First-principles data

Compound, Case, Method, Remark, Thermochemical reaction threshold ΔE(0 K) [eV]
the gas-phase dissociative electron attachment e⁻ + BMe2(NHMe) → BMe2⁻ + NHMe, -, CCSD(T)//ωB97X-D3(BJ), not checked against measurements, 5.44
gas-phase dissociative electron attachment e⁻ + Rh(MeCp)(C2H4) → Rh(MeCp)⁻ + C2H4, -, PBE0-D3(BJ)//ωB97X-D3(BJ), not checked against measurements, 1.34
gas-phase dissociative electron attachment e⁻ + ZrMeCl3 → ZrMeCl2 + Cl⁻, -, r2SCAN-D4//ωB97X-D3(BJ), not checked against measurements, 1.58
gas-phase dissociative electron attachment e⁻ + WF6(PMe3) → WF6⁻ + PMe3, -, ωB97M-V//ωB97X-D3(BJ), not checked against measurements, -2.56
formation of the BiF⁺/O⁻ ion pair in electron collisions with free BiOF molecules, -, ωB97M-V//ωB97X-D3(BJ), not checked against measurements, 10.34
the gas-phase ion-pair formation e⁻ + Hf(SiH3)(OMe)3 → Hf(SiH3)(OMe)2⁺ + OCH3⁻ + e⁻, -, B2GP-PLYP-D3(BJ)//ωB97X-D3(BJ), not checked against measurements, 10.01
the gas-phase dissociative ionization e⁻ + PH2Ph → PH2⁺ + Ph + 2 e⁻, -, CCSD(T)//ωB97X-D3(BJ), not checked against measurements, 13.29
gas-phase ion-pair formation e⁻ + i-C3F7OCH3 → CH3OC(CF3)2⁺ + F⁻ + e⁻, parent molecule: heptafluoroisopropyl methyl ether, PBE0-D3(BJ)//ωB97X-D3(BJ), not checked against measurements, 9.52